DFT results

LiAg2CeF6 (Fm-3m)
functional: DFT-HSE06
remark: the magnetic order is undecided
magnetic moment: 0.10 Bohr magnetons per atom

MgGa3SnP5 (P1)
functional: the study of doping limits (r2SCAN, against HSE06's band edges)
n-type doping limit below the CBM: 0.74 eV
E_F − E_V at the p-type doping limit: 0.70 eV
min(n-type doping limit below CBM, p-type doping limit above VBM): 0.70 eV

TiVGe (I4/mmm)
functional: DFT-r2SCAN
magnetic moment: 0.00 Bohr magnetons per atom

Nb6HgBi (Cmcm)
functional: DFT-r2SCAN
heat of formation: 0.03 eV per atom

BaGa (Cmcm)
functional: r2SCAN+rVV10
remark: the magnetic order is undecided
magnetic moment: 0.21 Bohr magnetons per atom

LiCu3AlSbO6 (C2/c)
functional: DFT-r2SCAN
volume per atom: 11.0 Å³ per atom

ZrW2O8(0 0 1) slab (P-1)
functional: r2SCAN+rVV10
IE (semilocal DFT): 9.14 eV
electron affinity (semilocal DFT): 7.14 eV

Cr3Ir2Au2 (I4/mmm)
functional: DFT-PBEsol
compression modulus: 212 GPa

NaGeSiN3 (Cc)
functional: r2SCAN+rVV10
heat of formation: -0.83 eV per atom

Y2MgBe2Si2O10 (P21/c)
functional: DFT-r2SCAN
volume per atom: 10.2 Å³ per atom

Y5CSe4(0 0 1) slab (I4/m)
functional: DFT-r2SCAN
remark: on (001), with the saddle 0.25 eV below the gas
ΔE‡_diss from NH3(g) (r²SCAN): 0.00 eV

HfGeTe (P4/nmm)
functional: DFT-PBEsol
magnetic moment: 0.00 Bohr magnetons per atom